gas-phase reaction Se(NMe2) → Se + NMe2 by PBE0-D3(BJ) => Se-N internuclear distance to the outgoing ligand in the undissociated reactant 1.782 angstrom, total Wiberg-Mayer bond order to the leaving ligand 1.29, relaxed force constant of the breaking bond 443 N/m, Σq_Bader over the atoms of the leaving ligand, reactant state -0.21 e, electronic dissociation energy to unrelaxed fragments 268 kJ mol⁻¹
SiC (P6₃mc, No. 186), one Ti atom replacing one Si atom at the (5,3)-type triple Shockley SF on (0001), polytype 4H, Zhdanov sequence running towards the Si face, q = 0, referenced to its cubic (k) site in the bulk by PBEsol on rescaled r2SCAN geometries (VASP) (remark: not checked against measurements) => site energy E_site in cubic (ABC) stacking at a distance of 0.9 Å from the central plane of the fault in the anion-face direction 0.055 eV, segregation energy in a hexagonally stacked layer 1.6 Å from the fault centre towards the cation face 0.081 eV, site energy at 4.1 Å from the fault center toward the cation face (cubic stacking) 0.009 eV
interstitial oxygen in amorphous indium gallium zinc oxide (In:Ga:Zn = 3:2:1), at a site where it rests at charge 0 as a peroxide ion, with O bonded to In at 2.11 Å, In at 2.34 Å, In at 2.56 Å, and O bonded to In at 2.17 Å, In at 2.26 Å, In at 2.31 Å by r²SCAN (remark: a learned potential made the glass; not checked against measurements, and a related check on crystals missed; a single hole may be bound too weakly; one site in one model; includes a lasting rearrangement of the glass) => E_c − ε(-/0) 0.71 eV, E_c − ε(2-/-) 0.97 eV, ε(-/0) − E_v 0.74 eV, ε(2-/-) − E_v 0.48 eV
O vacancy with 2 added F atoms near the amorphous HfO₂/amorphous InGaZn₄O₇ interface, z = 6.7 Å into amorphous InGaZn₄O₇, with z = 0 at interface 1 by HSE (remark: one site in one model; a lower structure may be missing; a nearby site is lower; a lower state of another sort isn't counted; not checked against measurements) => passivation energy with respect to molecular F₂ for E_F at midgap of amorphous InGaZn₄O₇ (exothermic < 0) -3.91 eV, reaction energy of defect + 2 HF → passivated defect + H₂ (negative if exothermic), Fermi level at mid-gap of amorphous InGaZn₄O₇ 1.90 eV
an isolated pair of neutral Hf and Bi atoms, lowest electronic state found, spin-unrestricted by scalar-relativistic r2SCAN => ⟨S²⟩ value at R = 1.6 Å 0.96, ⟨S²⟩ value at R = 1.8 Å 1.14, ⟨S²⟩ value at R = 2 Å 0.84, ⟨S²⟩ value at R = 2.2 Å 0.77, ⟨S²⟩ value at R = 2.4 Å 0.79
perovskite SrHfO₃ supercell of 8 formula units with 2 O replaced by N and another 1 O removed, most stable configuration found, fully relaxed, P1 symmetry, pseudocubic a ≤ b ≤ c by r2SCAN+rVV10 (remark: not checked against measurements; includes local shifts around the defects) => site-averaged Hf polar displacement δ_a 0.008 angstrom, site-averaged Hf polar displacement δ_b 0.003 angstrom, c component of the average Hf polar displacement 0.013 angstrom, P_ion (formal charges) 3.5 μC cm⁻²
Ce-doped t-ZrO₂ (P42/nmc) at 12.5% of cation sites, with dopants filling successive neighbouring cation planes perpendicular to the polar-phase c axis, unstrained Zr₂₈Ce₄O₆₄ supercell by LDA (remark: not checked against measurements) => computed bandgap (counting any defect levels) 2.33 eV
TiCl₄ over Pt(111) partly covered by a (2×2) O adlayer of one-quarter monolayer in fcc threefold hollows, adsorbed as the whole molecule, 0.94 per square nanometre by r2SCAN+rVV10 (remark: the program warned about an electronic state; a bond of the surface opens) => shortest Ti-Pt bond length between adsorbate and surface 3.16 angstrom, shortest Cl-Pt bond length between adsorbate and surface 2.39 angstrom, shortest Ti-O bond length between adsorbate and surface 1.71 angstrom, maximum change in Ti–Cl bond length upon adsorption 0.293 angstrom